Calculated properties

rhombohedral Al4CdP4Se (R3m, No. 160); r²SCANh; static dielectric constant κ 9.4
orthorhombic W3Y2O12 (Pbcn, No. 60); HSE06 hybrid DFT; static dielectric constant κ 6.1
ScLiSi2O6 pyroxene (C2/c, No. 15); HSE06 hybrid DFT; static dielectric constant κ 8.1
monoclinic perovskite ScBiO3; HSE06 hybrid DFT; static dielectric constant κ 30.1